[r2SCAN+rVV10] Nb2IrCo3(10-10) (P63/mmc, no. 194), 4.1 Å thin film: work function = 4.11 eV